Calculated properties

When monoclinic MnPd4Pt (space group #12) is calculated with r²SCAN+rVV10 (remark: not the ground state), the E_form is -0.29 eV atom⁻¹.

We ran HSE06 on the V_{Pt}^× defect (site 5 of 5) in tetragonal HfMgPt14 (space group #123) (32-atom host supercell) and found that its density of states within about 0.4 eV of the Fermi energy is 0.728 states/eV per atom.

When a free-standing 2D crystal of monoclinic Bi2S3Sb4Te6 (space group #8) (1 layer thick) is calculated with HSE06+D3, the cleavage energy is 0.23 J/m^2.

When the (0001) surface of SrAg2S2 (space group P-3m1) (20.7 Å film) is calculated with PBEsol, the CBM depth below vacuum is 4.05 eV.

We ran r2SCAN on monoclinic Co2Fe8Si (space group #12) and found that its minimum interatomic distance is 2.432 angstrom.

We ran r2SCAN on a (0 0 1)-oriented tetragonal PtRh4 surface (space group #87) (t_film = 7.6 Å) and found that its average nearest-neighbor distance ⟨d_NN⟩ is 2.644 angstrom, its extent of the slab's atomic coordinates along the surface normal is 5.697 angstrom and its minimum interatomic distance is 2.634 angstrom.

When a (11-20)-oriented trigonal ordered Ta0.5Nb0.5W2 surface (space group #164) (t_film = 4.5 Å) is calculated with optPBE-vdW, the work function Φ is 4.68 eV.

When the Mo_{Cu} defect in cubic AsCu3S4 (space group #215) (1 in every 12 substituted) is calculated with PBEsol, the substitution energy E_sub is 0.02 eV.

We ran MS-PBEl on a (11-20) thin film of aluminum diboride (~8 Å thick, outermost Al replaced by Zr) and found that its density of states within about 0.2 eV of the Fermi energy is 0.320 states/eV per atom.

When a neutral N vacancy (site 2 of 3) in In4N3P (space group P3m1) (32-atom cell) is calculated with v2-sregTM, the density of states within about 0.4 eV of the Fermi energy is 0.136 states/eV per atom.

We ran r2SCAN on a neutral Ga vacancy (site 1 of 3) in InGa3Al3Sb7 (space group Imm2) (28-atom cell) and found that its average outward movement of the atoms coordinating the defect site is -0.205 angstrom and its maximum atomic displacement in the host lattice is 0.232 angstrom.

We ran vdW-DF2 on SrRuZnP (space group P4/nmm) and found that its density of states within about 0.2 eV of the Fermi energy is 0.451 states/eV per atom.

When monoclinic MnPd5 (space group #12) is calculated with OFR2 (remark: not the ground state), the density of states within about 0.4 eV of the Fermi energy is 1.167 states/eV per atom, the spin polarisation near the Fermi level is 12.29 % and the largest single-site spin moment (m_max) is 4.058 μB.

When boron substituting for zinc in IGZO (space group R3m) (1 in 4) is calculated with mBEEF (remark: doubtful: it includes the strain energy of another functional's geometry), the substitution energy E_sub is 0.33 eV.

We ran r2SCAN on Au3Ag2In4 (space group P3m1) and found that its density of states within about 0.4 eV of the Fermi energy is 0.339 states/eV per atom.

We ran HSE06 on a (1 0 0)-oriented tetragonal As2F2OSr2Ti2 surface (space group #139) (t_film = 8.0 Å) and found that its calculated lowest direct band-gap energy E_dir is 0.541 eV.